Simulation summary

We ran r²SCAN+rVV10 on the band of the O-H stretch of weakly hydrogen-bonded OH bonded to Ga (one mode per cell) at the reacting site after the step O-H* + SiMe3(NMe2) → O-SiMe3* + HNMe2 on OH/H-terminated GaAs(110) (one OH on each surface Ga, one H on each surface As) (1.4 nm² surface cell) (remark: the product may have lower forms) and found that its harmonic frequency is 3774 1/cm and its harmonic vibrational frequency upon H-to-D isotopic substitution is 2747 1/cm.

When a C atom (bonded to 2 H, O and C) of intact adsorbed EtOH on bare, unpassivated (111) Cu2O (adsorbed at an areal density of 0.81/nm²) is calculated with r²SCAN ΔSCF on r²SCAN+rVV10 geometries (remark: its lab check passed, but had no case like this; another termination may be more stable; the surface is metastable, as it has a lower form; includes a rearrangement of the slab; less sure, as electrons probably drifted into a level that the hole pulls down), the C 1s BE (vs. E_vac of the adsorbate-free surface, one-point calibration to experiment) is 292.13 eV.

We ran HSE06+rVV10 on r²SCAN+rVV10 geometries on one Ca atom on suspended single-layer 1H-MoSe2 with a vacancy cluster of one Mo plus its six nearest-neighbour Se atoms (remark: the same calculation in r2SCAN+rVV10 missed its lab check; the empty opening is metastable) and found that its adsorption energy at the most stable site, relative to the isolated atom (positive = bound) is 5.03 eV, its energy of the transition state for crossing the sheet, with the free atom as zero is -4.83 eV, its lowest-energy-site energy with respect to an adatom on the pristine monolayer is -3.81 eV and its relative energy of the pass-through transition state (zero: adatom on pristine sheet) is -3.61 eV.

We ran DFT (r2SCAN) on Ta at the Σ7 (321)[-111] symmetric tilt grain boundary in fcc Rh (1.23 solute atoms per nm²) (remark: this method missed its lab check) and found that its segregation energy at the most stable site, relative to the most stable site in bulk Rh (negative = bound) is -0.06 eV.

When SiH3CH3(ads) → SiH2CH3(ads) + H(ads) on Mo3Si(110) (Si termination, O precoverage 17.0 nm⁻²) (supercell area of 1.35 nm²) is calculated with optB88-vdW//rev-vdW-DF2 (remark: the same calculation in rev-vdW-DF2 missed its lab check on clean surfaces' barriers; the surface itself rearranges; the layer rearranges into a lower form than its reference; it may split as it lands; the layer has a lower arrangement that the search missed; counts from the reactant's rearranged layer; the top may be too high, as its layer is in a higher form than the reactant's; the search may have missed a lower arrangement of the layer; may include a further rebuilding of the surface), the reaction barrier measured from the adsorbed reactant is 0.95 eV.

When a Ge-site vacancy neighboring a H interstitial defect in zinc-blende SiGe (atomically ordered alloy, net magnetization 1 μB/cell (q = 0), 0 μB/cell (q = -1)) is calculated with HISS (remark: the same atoms are lower as another defect; the spin is unsure; such values missed their lab check), the PL band width W(0 K) for electron capture by the 0 state is 0.08 eV and the PL band width W(0 K) for hole capture by the -1 state is 0.07 eV.

We ran LAK on r²SCAN geometries on an O atom (bonded to 1 In and 2 Ga; 3.78 Å from the defect) at interstitial H (charge -1; as H on metal; nearest metals Ga at 1.5 Å, Ga at 2.6 Å, Ga at 2.7 Å, In at 2.8 Å and Ga at 3.1 Å) in amorphous In-Ga-O with In:Ga = 1:5 (remark: such values missed their lab check; a learned potential made the glass; usually not the lowest form at this charge; includes a lasting rearrangement of the glass) and found that its ¹⁷O C_Q is 4.54 MHz.

When a Zn atom (bonded to 4 O; 3.58 Å from the defect) at an O vacancy (charge 0; the missing O was bonded to 1 In and 3 Zn; nearest metals Zn at 1.5 Å, Zn at 1.6 Å, Zn at 1.6 Å, In at 2.4 Å and Zn at 3.6 Å) in amorphous oxide with a metal composition of In:Ga:Zn = 1:1:4 is calculated with LAK on r²SCAN geometries (remark: such values missed their lab check; a learned potential made the glass), the nuclear quadrupole coupling constant C_Q of ⁶⁷Zn is -28.7 MHz.

We ran RPBE on rescaled r²SCAN geometries on a free-standing 1.18 nm thick (111) film of Mo (space group Im-3m) (13 atomic planes, ordered array of 5.8 H adatoms per nm² on the upper surface) (remark: this method missed its lab check on elements' work functions) and found that its average work function of the top and bottom surfaces is 3.88 eV.

We ran ωB97M-V/C-PCM//B3LYP-D4 on the aqueous reaction in which HO2⁻, keeping its O-O bond, cleaves the Ti-N bond of Ti(OH)3-NH2, modelling the oxidized surface of a nitride of Ti (3 additional explicit waters, etchant concentration 1 mol/L, via initial coordination of the entering group to the metal) (remark: this method missed its lab check; includes the metal's uptake of water; the metal may hold too few waters) and found that its G(TS1) − ΣG(isolated reactants) at 25 °C (Ti–O bond formation and 2 H transfers) is -25.1 kJ mol⁻¹, its ΔG(isolated reactants → transition state 2) for cleavage of the Ti–N bond at 25 °C is -50.0 kJ mol⁻¹ and its G(product complex) − G(separated reactants) at 25 °C is -91.2 kJ mol⁻¹.

When one impact of a neutral 25 eV Ar atom on α-cristobalite SiO2(101), 2.4 nm⁻² OSiMe3 + 2.4 nm⁻² OH (incident along the normal, on a line that passes 1.79 Å from H 0.4 Å above the top and 1.19 Å from H 0.1 Å below the top, slab at 0 K) is calculated with r²SCAN molecular dynamics (remark: one trajectory, not a mean), the max. Ar depth relative to the highest host atom (positive below, negative above) is 2.99 Å, the closest-approach distance r_min of the projectile to any carbon atom is 2.45 Å, the closest-approach distance r_min of the projectile to any hydrogen atom is 1.82 Å, the closest-approach distance r_min of the projectile to any oxygen atom is 1.84 Å and the closest-approach distance r_min of the projectile to any silicon atom is 1.71 Å.

When an Al substitutional on Ge neighboring a H interstitial defect in α-quartz GeO2 (space group P3121) (charge +1, spin 1/2, about C1 symmetry, nucleus: O with 1 Al at 1.82 Å and 1 Ge at 1.83 Å, with the most spin) is calculated with r²SCAN on HSE06 geometries (remark: HSE06, which gave the structure, may spread the hole too far), the ¹⁷O nuclear quadrupole coupling e²Qq/h is -8.91 MHz and the spin density integrated over the atom's Voronoi cell is 0.648 electrons.

When the etch step (*Si)2(*SiH)Si(NH2) + HBr(g) → (*Si)2SiBr(NH2) + *SiH2 (HBr breaking the Si-Si dimer bond) on (100) face of silicon in the 2×1 reconstruction, with each dimer passivated by one NH2 and one H and NH2 confined to one side of the row (cell area 1.18 nm²) is calculated with rev-vdW-DF2//r²SCAN+rVV10 (remark: not checked against measurements; a proton is already shared or passed in the adsorbed state), the energy change on adsorption of the intact reactant (negative if bound) is -1.06 eV.

When an excess Ni atom in non-crystalline SnO2 (averaged over the lowest-energy site in each cell) is calculated with HSE06 on r²SCAN geometries (remark: not checked against measurements; a learned potential made the glass; charge or spin leaves the guest in some cells; an electronic state is unsure), the E(3+/2+) - E_VBM is 1.30 eV.

We ran DD-PBE0 on HSE06 geometries on Si on Ga's site next to Zn on Ga's site in β-Ga2O3 (space group C2/m) (charge +1, spin 1/2, on the Ga site with 4 O at a mean 1.84 Å and the Ga site with 4 O at a mean 1.84 Å, about C1 symmetry, nucleus: Ga with 6 O at 1.93 to 2.07 Å, 2.03 Å from the atom with the most spin) (remark: the isotropic part lacks core polarization) and found that its isotropic hyperfine parameter a(⁶⁹Ga) is -48.7 MHz and its axial hyperfine coupling constant b of ⁶⁹Ga (with A∥ = a + 2b) is -0.18 MHz.

When the reaction Ga(CH3)2* + H* → GaCH3* + CH4(g) (elimination from an adsorbed fragment; the group's CH3 leaves with the other site's H) at the two atoms of one dimer (Ge-Ga(CH3)2 and Ge-H) on otherwise H-covered Ge(001)-2×1 (2.56 nm² cell) is calculated with transition-state theory on ωB97M-V//r²SCAN+rVV10 (remark: not checked against measurements), the log10 of the rate constant in s⁻¹ at 300 °C is -5.5, the log10 of the rate constant in s⁻¹ at 400 °C is -2.9 and the log10 of the rate constant in s⁻¹ at 500 °C is -0.9.

When an N vacancy near the interface of Al2O3 on Al0.25Ga0.75N(0001) (3.5 Å into the Al0.25Ga0.75N from interface 2, the N face, (000-1), of Al0.25Ga0.75N against Al2O3, at a site bonded to 4 Ga) is calculated with hybrid DFT (HSE06) (remark: one site in one model; shallow levels aren't counted), the equilibrium charge state with E_F = E_VBM of Al0.25Ga0.75N is 3 e and the stable defect charge state at E_F = E_C of Al0.25Ga0.75N is -1 e.

We ran rev-vdW-DF2 on phosphorus atom replacing oxygen in a free-standing BiOCl monolayer (remark: not checked against measurements) and found that its formation energy when neutral (from black P and O2 gas) is 5.91 eV.

We ran r²SCAN with half a core hole on an O atom (neighbours Zn at 1.93 Å (which has 4 O), In at 2.10 Å (5 O), In at 2.18 Å (6 O), In at 2.22 Å (6 O)) in amorphous oxide with a metal composition of In:Ga:Zn = 3:1:1 (non-defective cell, melt-quench realization 5, spectrum broadened by 1 eV, photon energies calibrated using the experimental ZnO peak) (remark: such values missed their lab check; a learned potential made the glass) and found that its O K-edge absorption threshold (taken at a cross-section of 0.25 Mb) is 531.94 eV, its O K-edge absorption centroid position in the 528–548 eV window is 538.63 eV, its energy of the 1st of 4 peaks in the oxygen K-edge X-ray absorption spectrum is 533.9 eV, its O K-edge XAS peak position (peak 2 of 4) is 536.2 eV, its energy of the 3rd of 4 peaks in the O K-edge XAS spectrum is 537.9 eV and its oxygen K-edge absorption peak energy (4th of 4 peaks) is 540.7 eV.

When a surface O atom (bonded to O and 5 La; 3.5 Å below the adsorbate-free surface's top heavy atom) beside reacted F2 (split into 2 × F (on La)) on hydroxylated hexagonal La2O3(0001), with 10.0 OH per nm² (coverage 0.83 per nm²) is calculated with r²SCAN ΔSCF on r²SCAN+rVV10 geometries (remark: its lab check passed, but had no case like this; one of several forms of this termination; the surface is metastable, as it has a lower form; other products may be lower; a little less sure, as it converged slowly), the O 1s BE (vs. E_vac of the adsorbate-free surface, one-point calibration to experiment) is 535.16 eV.

We ran DFT (r2SCAN) on a N substitutional on O neighboring a P substitutional on Si in ZrSiO4 (space group I41/amd) (most favourable atomic arrangement for each defect charge) (remark: not checked against measurements) and found that its E(0/2-) - E_VBM is 5.20 eV, its shift per unit pressure of the (0/-2) defect level measured from the valence band edge, E_T − E_V is 28 meV/GPa and its linear pressure coefficient of E_CBM − ε(0/-2) is 0 meV/GPa.

When an O atom (of a hydroxyl; neighbours In at 2.17 Å (which has 6 O), In at 2.23 Å (6 O); H at 0.986 Å; 0.99 Å from the defect) at interstitial H (charge -1; as a hydroxyl; nearest metals Zn at 2.5 Å, In at 2.6 Å, In at 2.6 Å, Zn at 2.7 Å and In at 2.9 Å) in amorphous In-Zn oxide (In:Zn = 2:1) is calculated with LAK on r²SCAN geometries (remark: such values missed their lab check; a learned potential made the glass; it may ionize in a larger cell; metals trap two of the electrons, and in HSE06 such forms are almost never as stable as charge +1; includes a lasting rearrangement of the glass), the ¹⁷O C_Q is -5.35 MHz and the electric field gradient asymmetry parameter is 0.56.

When an O atom (bonded to 3 In; 3.67 Å from the defect) at an O vacancy holding one H (charge -1; as H on metal; the missing O was bonded to 3 In and 1 Zn; nearest metals In at 2.0 Å, In at 2.0 Å, Zn at 2.3 Å, In at 2.7 Å and Zn at 3.2 Å) in amorphous In-Ga-Zn oxide (In:Ga:Zn = 4:2:3) is calculated with HSE06 on r²SCAN geometries (remark: such values missed their lab check; a learned potential made the glass; it may ionize in a larger cell; metals trap two of the electrons, and in HSE06 such forms are almost never as stable as charge +1), the ¹⁷O C_Q is 4.41 MHz.

We ran r²SCAN+rVV10 on polar orthorhombic (Pca21) HfO2 with Sr on 3.12% of the cation sites and Ta on 6.25% of the cation sites (σ = 0, Hf29Ta2SrO64 SQS (one configuration), homogeneous P reversal through Pbcm, O anions traversing the metal planes) and found that its transition-state volume per cation is 32.59 Å³ and its calculated band-gap energy (at the transition state) is 4.20 eV.

When In-site Fe near the a-HfO2/a-In3GaZn2O8 interface (within a-In3GaZn2O8, 0.7 Å beyond interface 2, first shell of 6 O) is calculated with hybrid DFT (HSE06) (remark: one site in one model; this method missed its lab check), the one third of the trace of the 57Fe hyperfine tensor A, atom with the most spin, charge state +1 is -18.2 MHz.

When the band of the scissor of NH2 bonded to Si (3 modes per cell) at the reacting site before the step N-H* + Ru(EtCp)(dmpd) → N-Ru(EtCp)* + Hdmpd (dmpd = 2,4-dimethylpentadienyl) on β-Si3N4(0001) functionalized with NH2 at 6.0/nm² and NH at 6.0/nm² (1.5 nm² surface cell) is calculated with DFT-PBEsol (remark: not checked against measurements; rough, from few k-points), the per-cell infrared absorption intensity summed over x and y in the surface plane is 24 km/mol.

We ran rev-vdW-DF2//r²SCAN+rVV10 on SiMe3(NMe2) adsorbed on fluorinated monoclinic ZrO2(001), with 7.5 bridging F per nm² (0.93 intact molecules per nm²) (remark: not checked against measurements) and found that its adsorption energy, defined as E(adsorbate/surface) − E(surface) − E(free adsorbate) is -1.01 eV.

When Mg on In's site next to P on In's site in zinc-blende InP (space group F-43m) (charge 0, C1 symmetry, local vibrational mode: the 2nd highest of 12 found about its light atoms) is calculated with RPBE at r²SCAN's lattice (remark: further local modes may be missing), the vibrational wavenumber in the harmonic approximation using a cell with 64 sites and a single k point is 380 1/cm.

When the aqueous cleavage of the Si-N bond of Si(NH2)2(OH)-N(SiH3)2 (a cluster model of silicon nitride) by the HO2⁻ anion with its O-O bond intact (3 additional explicit water molecules, 1 M etchant, associative mechanism) is calculated with LC-ωPBE-D3(BJ)/SMD//B3LYP-D4 (remark: this method missed its lab check; ωB97M-V's Si-N barriers are far below those from measured etch rates), the activation free energy at 25 °C (largest rise from the reactants or any earlier minimum) is 58.0 kJ mol⁻¹ and the log10(k_Eyring/s⁻¹) per bond at 25 °C with 1 mol/L etchant is 2.6.

We ran r²SCAN+rVV10 on a ZrSSe/SnSe2 stack with the upper layer slid 1/6 of the long diagonal away from AbC CaB stacking, ZrSSe uppermost in S-Zr-Se order from the bottom (AbC AbC at 1/3, sites lettered bottom first, anions capitalized, common strained lattice) (remark: not checked against measurements) and found that its relative energy with respect to AbC AbC stacking is 46.13 meV per unit cell, its interlayer distance between facing atomic planes is 3.431 Å and its potential step (top vacuum minus bottom vacuum) is -150.2 mV.

We ran hybrid DFT (HSE06) on an O vacancy near the interface of HfSiO4 on Si(001) (5.6 Å into the amorphous HfSiO4 from interface 1, the upper (001) face of Si against HfSiO4, at a site bonded to 1 Hf + 1 Si) (remark: one site in one model; this method missed its lab check) and found that its one third of the trace of the 29Si hyperfine tensor A, atom with the most spin, charge state +1 is -837.8 MHz.

We ran r²SCAN on r²SCAN+rVV10 geometries on a surface Ti atom (bonded to 7 Si, and to C of the adsorbate; level with the adsorbate-free surface's top heavy atom) beside intact adsorbed BMe3 on clean C54-TiSi2(001) slab (adsorbed at an areal density of 0.64/nm²) (remark: the thin slab distorts; the surface is metastable, as it has a lower form; a bond of the surface opens) and found that its ground-state q_Bader(Ti) is 1.26 e and its Bader charge of Ti with the core hole (hole charge included) is 0.86 e.